Calculated properties

With HSE06, we obtain for tetragonal Ru<sub>2</sub>PtGa<sub>3</sub> (space group #123) a theoretical E<sub>gap</sub> of 0.00 eV.

Calculations on a neutral missing Sb atom (V<sub>Sb</sub>) (site 1 of 3) in tetragonal Ca<sub>2</sub>Pd<sub>3</sub>AgSb<sub>4</sub> (space group #115) (30-atom host supercell, chemical potentials taken from the elemental phases) with r2SCAN+SOC (remark: doubtful: it includes the strain energy of another functional's geometry) yield a ΔE<sub>f</sub> of 0.85 eV.